Computed values

With r2SCAN+U, we obtain for CrSO$_4$·3H$_2$O (Cc) an elastic constant C$_{11}$ of 53.3 GPa, an elastic constant C$_{12}$ of 27.3 GPa, an elastic constant C$_{13}$ of 31.3 GPa, an elastic constant C$_{22}$ of 60.7 GPa, an elastic constant C$_{23}$ of 28.6 GPa and an elastic constant C$_{33}$ of 106 GPa.